## RbCr3O5 (C2/m)
r²SCAN+U results
electron DOS effective mass: 5.6 m0
electron effective density of states (Nc) at room temperature: 3.3e+20 per cm³
separation between the lowest conduction band and the next one of the same spin: 0.13 eV
energy offset to the CBM of the other spin channel: 0.39 eV
valence-band hole effective mass: 5.8 m0
hole DOS mass m_dh: 3.7 m0

## Zn2Fe(PO4)2 (P-1)
r²SCAN+U results
electron DOS effective mass: 0.27 m0
electron effective density of states (Nc) at room temperature: 3.6e+18 per cm³
separation between the lowest conduction band and the next one of the same spin: 2.11 eV
energy offset to the CBM of the other spin channel: 0.16 eV
valence-band hole effective mass: 33 m0
hole DOS mass m_dh: 15 m0

## Cs2TcIBr5 (I4mm)
r²SCAN+rVV10 results
electron DOS effective mass: 3.8 m0
electron effective density of states (Nc) at room temperature: 1.9e+20 per cm³
separation between the lowest conduction band and the next one of the same spin: 0.02 eV
valence-band hole effective mass: 1.3 m0
hole DOS mass m_dh: 2.7 m0
effective DOS N_v (T = 300 K): 1.1e+20 per cm³

## RbK2Gd(AsO4)2 (P-3m1)
r²SCAN results
electron DOS effective mass: 0.84 m0
electron effective density of states (Nc) at room temperature: 1.9e+19 per cm³
separation between the lowest conduction band and the next one of the same spin: 1.07 eV
energy offset to the CBM of the other spin channel: 0.10 eV
valence-band hole effective mass: 5.3 m0
hole DOS mass m_dh: 3.8 m0